H:Si(100)-2×1 with both atoms of every dimer singly terminated, reaction Si-H* + SiH3(NSi2H6) → Si-SiH3* + disilazane (ligand exchange on a hydrogen-ended surface), 1.18 nm² surface cell | transition-state theory on HSE06-D3(BJ)//r2SCAN+rVV10 with a CCSD(T) cluster correction (remark: not checked against measurements) | log10(r/s⁻¹) per free site from the gas at 1 Torr and 100 °C -18.1 | log10(r/s⁻¹) per free site from the gas at 1 Torr and 200 °C -14.2 | log10(r/s⁻¹) per free site from the gas at 1 Torr and 300 °C -11.7 | log10(r/s⁻¹) per free site from the gas at 1 Torr and 400 °C -9.9 | log10 of the first-order rate constant in s⁻¹ for barrier crossing from the adsorbed state at 100 °C -13.1 | log10 of the first-order rate constant in s⁻¹ for barrier crossing from the adsorbed state at 200 °C -7.8
adsorbate-free Si(001)-(2×1), reaction NH3(g) → NH2* + H* (dissociative adsorption; NH2 goes to the Si atom and H to the Ge atom) at the two atoms of one dimer (bare Si and bare Ge), surface cell area 2.36 nm² | transition-state theory on rev-vdW-DF2//r2SCAN+rVV10 (remark: r2SCAN+rVV10 missed its lab check on barriers) | log10(rate/s⁻¹) per free site from the gas at 1 Torr, 400 °C 4.6 | log10(rate/s⁻¹) per free site from the gas at 1 Torr, 600 °C 4.0 | log10(rate/s⁻¹) per free site from the gas at 1 Torr, 800 °C 3.8 | log10(rate/s⁻¹) per free site from the gas at 1 Torr, 1000 °C 3.6 | log₁₀ of the first-order rate constant for reaction from the adsorbed state, in s⁻¹, at 400 °C 5.0 | log₁₀ of the first-order rate constant for reaction from the adsorbed state, in s⁻¹, at 600 °C 6.8
amorphous SiO₂ with a surface OH density of 4.1 nm⁻², etch step (*O)SiF3 + SF4(g) → *OSF3 + SiF4(g) (SF4 breaking the last Si-O back bond; once the site has reacted with 2 HF), reaction site: Si, initial bonds to F: 1.56, 1.57 and 1.57 Å, to O: 1.60 Å, bond broken: 1.60 Å, cell area: 1.45 nm² | transition-state theory on RPBE//r2SCAN+rVV10 (remark: r2SCAN+rVV10 missed its lab check on barriers; one patch of a glass that a learned potential made; one site of one small amorphous model; the products lie above the transition state; the surface is metastable, as it has a lower form) | log10(r/s⁻¹) for barrier crossing per vacant site from the gas at 1 Torr and 25 °C -19.2 | log10(r/s⁻¹) for barrier crossing per vacant site from the gas at 1 Torr and 250 °C -10.9 | log10(r/s⁻¹) for barrier crossing per vacant site from the gas at 1 Torr and 600 °C -6.3
uncovered amorphous HfO₂ surface, etch step *HfF + HF(g) → *HfF-F + H (on 1 O) (HF splitting its H-F bond; once the site has reacted with 1 HF), surface unit cell of 1.19 nm² | transition-state theory on HSE06-D3(BJ)//r2SCAN+rVV10 (remark: not checked against measurements; one patch of a glass that a learned potential made) | log10(rate/s⁻¹) per free site, from the gas at 1 Torr and 25 °C 4.5 | log10(rate/s⁻¹) per free site, from the gas at 1 Torr and 250 °C 3.6 | log10(rate/s⁻¹) per free site, from the gas at 1 Torr and 600 °C 3.2 | log10 of the first-order rate constant in s⁻¹ for reaction of the adsorbed reactant at 25 °C 6.1 | log10 of the first-order rate constant in s⁻¹ for reaction of the adsorbed reactant at 250 °C 8.6 | log10 of the first-order rate constant in s⁻¹ for reaction of the adsorbed reactant at 600 °C 9.9
clean InP(110), reaction SiH4(g) → SiH3* + H* (dissociative adsorption; SiH3 goes to the P atom and H to the In atom) at two bonded surface atoms (bare In and bare P), 1.47 nm² cell | transition-state theory on RPBE//r2SCAN+rVV10 (remark: r2SCAN+rVV10 missed its lab check on barriers) | log10(r/s⁻¹) per free site from the gas at 1 Torr and 400 °C -6.5 | log10(r/s⁻¹) per free site from the gas at 1 Torr and 550 °C -4.6 | log10(r/s⁻¹) per free site from the gas at 1 Torr and 700 °C -3.3
SH/H-terminated Ge(100)-(2×1), one of each per dimer, with all SH groups on the same side of the dimer row, reaction S-H* + MoO2Cl2 → S-MoO2Cl* + HCl (first ligand exchange), surface cell area 1.28 nm² | transition-state theory on r2SCAN+rVV10 (remark: this method missed its lab check on barriers) | log10(rate/s⁻¹) per free site from the gas at 1 Torr, 100 °C -0.5 | log10(rate/s⁻¹) per free site from the gas at 1 Torr, 200 °C -0.5 | log10(rate/s⁻¹) per free site from the gas at 1 Torr, 300 °C -0.5 | log10(rate/s⁻¹) per free site from the gas at 1 Torr, 400 °C -0.4 | log₁₀ of the first-order rate constant for reaction from the adsorbed state, in s⁻¹, at 100 °C 4.4 | log₁₀ of the first-order rate constant for reaction from the adsorbed state, in s⁻¹, at 200 °C 6.1
hydroxylated wz-ZnO(0001) with 5.6 bridging OH per nm², reaction O-ZnEt* + N2O → O-Zn(OEt)* + N2 (oxidant's insertion; following O-H* + ZnEt2 → O-ZnEt* + C2H6; the grafted Zn is bonded to one O and one OH of the surface), surface cell area 1.08 nm² | transition-state theory on r2SCAN+rVV10 (remark: not checked against measurements; a structure isn't fully relaxed; the polar slab has an unscreened field) | log10(rate/s⁻¹) per free site from the gas at 1 Torr, 100 °C -13.0 | log10(rate/s⁻¹) per free site from the gas at 1 Torr, 200 °C -9.6 | log10(rate/s⁻¹) per free site from the gas at 1 Torr, 300 °C -7.3 | log10(rate/s⁻¹) per free site from the gas at 1 Torr, 400 °C -5.7 | log₁₀ of the first-order rate constant for reaction from the adsorbed state, in s⁻¹, at 100 °C -7.6 | log₁₀ of the first-order rate constant for reaction from the adsorbed state, in s⁻¹, at 200 °C -3.3
β-Si₃N₄ (0001) surface with NH₂ and NH densities of 6.0 and 6.0 nm⁻², respectively, reaction N-H* + SiHCl3 → N-SiHCl2* + HCl (first ligand exchange), surface cell area 1.50 nm² | transition-state theory on r2SCAN+rVV10 (remark: this method missed its lab check on barriers; a lower path may exist) | log10(rate/s⁻¹) per free site from the gas at 1 Torr, 100 °C 4.1 | log10(rate/s⁻¹) per free site from the gas at 1 Torr, 200 °C 3.3 | log10(rate/s⁻¹) per free site from the gas at 1 Torr, 300 °C 2.9 | log10(rate/s⁻¹) per free site from the gas at 1 Torr, 400 °C 2.6
bare SnO₂ rutile (110), etch step CHF3(g) → CF2 (near the surface, with no covalent bond to it) + F (on 1 Sn) + H (on 1 O) (CHF3 breaking its C-F bond), 1.29 nm² supercell | transition-state theory on RPBE//r2SCAN+rVV10 (remark: not checked against measurements; sensitive to the slab's thickness) | log10(r/s⁻¹) for barrier crossing per vacant site from the gas at 1 Torr and 25 °C -9.4 | log10(r/s⁻¹) for barrier crossing per vacant site from the gas at 1 Torr and 250 °C -4.6 | log10(r/s⁻¹) for barrier crossing per vacant site from the gas at 1 Torr and 600 °C -1.7
clean Al₀.₅Ga₀.₅As (110) facet, reaction PH3(g) → PH2* + H* (dissociative adsorption; PH2 goes to the Ga atom and H to the As atom) at two bonded surface atoms (bare Ga and bare As), surface cell area 1.36 nm² | transition-state theory on rev-vdW-DF2//r2SCAN+rVV10 (remark: r2SCAN+rVV10 missed its lab check on barriers; one random arrangement of the alloy) | log10(rate/s⁻¹) per free site from the gas at 1 Torr, 400 °C -2.8 | log10(rate/s⁻¹) per free site from the gas at 1 Torr, 550 °C -1.8 | log10(rate/s⁻¹) per free site from the gas at 1 Torr, 700 °C -1.0 | log₁₀ of the first-order rate constant for reaction from the adsorbed state, in s⁻¹, at 400 °C 2.9 | log₁₀ of the first-order rate constant for reaction from the adsorbed state, in s⁻¹, at 550 °C 4.6 | log₁₀ of the first-order rate constant for reaction from the adsorbed state, in s⁻¹, at 700 °C 5.8
AlN(101̄0) with NH₂ on every surface Al and H on every surface N, one per atom, reaction N-AlCl2* + H → N-AlCl* + HCl (ligand's removal by a hydrogen atom; following N-H* + AlCl3 → N-AlCl2* + HCl; the grafted Al is bonded to one N and two NH2 of the surface), surface cell area 0.93 nm² | transition-state theory on RPBE//r2SCAN+rVV10 (remark: not checked against measurements; the products lie above the transition state) | log10(rate/s⁻¹) per free site from the gas at 1 Torr, 100 °C -2.6 | log10(rate/s⁻¹) per free site from the gas at 1 Torr, 200 °C -0.9 | log10(rate/s⁻¹) per free site from the gas at 1 Torr, 300 °C 0.2 | log10(rate/s⁻¹) per free site from the gas at 1 Torr, 400 °C 1.0
clean GaAs(001) with the c(4×4)β reconstruction, reaction Ga(CH3)3(g) → Ga(CH3)2* + CH3* (dissociative adsorption) at the two atoms of one dimer (bare As and bare As), middle dimer in its block, cell area 1.28 nm² | transition-state theory on rev-vdW-DF2//r2SCAN+rVV10 (remark: r2SCAN+rVV10 missed its lab check on barriers) | log10(rate/s⁻¹) per free site from the gas at 1 Torr, 400 °C -7.0 | log10(rate/s⁻¹) per free site from the gas at 1 Torr, 550 °C -5.6 | log10(rate/s⁻¹) per free site from the gas at 1 Torr, 700 °C -4.7 | log₁₀ of the first-order rate constant for reaction from the adsorbed state, in s⁻¹, at 400 °C 2.1 | log₁₀ of the first-order rate constant for reaction from the adsorbed state, in s⁻¹, at 550 °C 3.9 | log₁₀ of the first-order rate constant for reaction from the adsorbed state, in s⁻¹, at 700 °C 5.2